DFT results

Formula & System & Functional & Remark & Result \\
\hline
SiC(CH3)(NCH3)2/Ru(10-11) adsorption system & - & optB88-vdW//rev-vdW-DF2 & the same calculation in rev-vdW-DF2 missed its lab check & formation energy ΔE_f with respect to gaseous CH4, NH3, SiH4 and H2 1.57 eV \\
molecule of O2 occupying an interstice of an amorphous InGaZnO4 network quenched at 3 kelvin per picosecond & E_F = E_C, O2 gas reference, site bordering a void, molecular O2 with S = 1 for q = 0, O–Zn bond length 2.43 Å, other O without metal bonds & HISS & a learned potential made the glass; not checked against measurements, and a related check on crystals missed; without dispersion; one site in one model & formation energy of the defect in the -1 charge state -0.25 eV; formation energy of the defect in the -2 charge state -1.17 eV \\
CHCHCHCHCCC/Mo(110) adsorption system & - & optB88-vdW//rev-vdW-DF2 & the same calculation in rev-vdW-DF2 missed its lab check & formation energy w.r.t. CH4(g) + H2(g) 5.85 eV \\
H_i near the a-Al2O3/a-In3GaZn2O8 interface & z = 3.2 Å into a-Al2O3 (z = 0 at interface 1), nearest bonded atoms 1 O at q = +1 and 3 Al at q = -1, ε_F = ε_VBM of a-In3GaZn2O8, μ set by molecular H2 & HISS & one site in one model; not checked against measurements & formation energy, charge state +1 -3.37 eV; formation energy, charge state 0 2.59 eV; formation energy, charge state -1 5.36 eV \\
Rh(CH3C(O)CHC(CH2)O)(acac)2 adsorbed on Rh(211) & acac: acetylacetonate & rev-vdW-DF2 & this method missed its lab check & E_form using solid Rh and CH4, H2O and H2 gases as references 12.72 eV \\
CH3CH(CH3)O adsorbed on Cu(111) & - & RPBE//rev-vdW-DF2 & the same calculation in rev-vdW-DF2 missed its lab check & ΔE_form with CH4, H2O and H2 gases as the energy reference 3.09 eV \\
Mo2N(001) slab (β phase, Mo/N termination) with CH3CH2CH2 adsorbed & - & r²SCAN+rVV10//rev-vdW-DF2 & the same calculation in rev-vdW-DF2 missed its lab check & formation energy w.r.t. CH4(g) + H2(g) 1.35 eV \\
oxygen interstitial defect in a-In-Zn-O, In/Zn = 2/1 & at a site where it rests at charge 0 as a peroxide ion, with O bonded to In at 2.26 Å, In at 2.31 Å, In at 2.34 Å, and O bonded to In at 2.22 Å, In at 2.33 Å, Zn at 2.47 Å, Fermi level at the conduction band minimum, against ½O2 & HISS & a learned potential made the glass; not checked against measurements, and a related check on crystals missed; one site in one model & formation energy of the defect in the 0 charge state 0.41 eV; formation energy of the defect in the -2 charge state -1.72 eV \\
B2/Ir(211) adsorption system & - & r²SCAN+rVV10//rev-vdW-DF2 & the same calculation in rev-vdW-DF2 missed its lab check & formation energy w.r.t. BH3(g) + H2(g) -3.53 eV \\
TaCp adsorbed on Al-terminated Al3Ta(110) & - & optB88-vdW//rev-vdW-DF2 & the same calculation in rev-vdW-DF2 missed its lab check & formation energy relative to Ta(s), CH4(g) and H2(g) 4.97 eV \\
SiH2CH3 adsorbed on the Si-terminated Mo5Si3(110) surface & - & r²SCAN+rVV10//rev-vdW-DF2 & the same calculation in rev-vdW-DF2 missed its lab check & ΔE_form with CH4, SiH4 and H2 gases as the energy reference -1.21 eV \\
TiF2 on Si-precovered (8.8 nm⁻²), Si-terminated C54-TiSi2(111) & lateral cell area: 1.36 nm² & rev-vdW-DF2 & this method missed its lab check on clean surfaces & formation energy relative to Ti(s), HF(g) and H2(g) -3.79 eV; ΔΔE_ads vs. clean surface (positive = weaker binding) -0.26 eV \\
CH adsorbed on the Si-terminated NbSi2(10-12) surface & - & RPBE//rev-vdW-DF2 & the same calculation in rev-vdW-DF2 missed its lab check & formation energy w.r.t. CH4(g) + H2(g) 1.12 eV \\
F on O's site in amorphous In-Ga-Zn oxide (In:Ga:Zn = 1:3:2) & at an O site originally bonded to Ga at 1.84 Å, Zn at 1.98 Å, Ga at 2.01 Å, Zn at 2.16 Å, Fermi level at the conduction band minimum, against ½F2 and ½O2 & r²SCAN & a learned potential made the glass; not checked against measurements; one site in one model & formation energy of the defect in the +1 charge state -0.36 eV; formation energy of the defect in the -1 charge state 1.14 eV \\
Al(CH3CH(CH2)CH3)2Cp adsorbed on Al-terminated RuAl(100) & - & r²SCAN+rVV10//rev-vdW-DF2 & the same calculation in rev-vdW-DF2 missed its lab check & E_form vs. Al(CH3CH(CH2)CH3)2Cp(g) -1.78 eV; formation energy relative to Al(s), CH4(g) and H2(g) 10.48 eV \\
Ta(NH)Br2 adsorbed on N-terminated ε-TaN(10-11) & - & r²SCAN+rVV10//rev-vdW-DF2 & the same calculation in rev-vdW-DF2 missed its lab check & E_form using solid Ta and HBr, NH3 and H2 gases as references -6.23 eV \\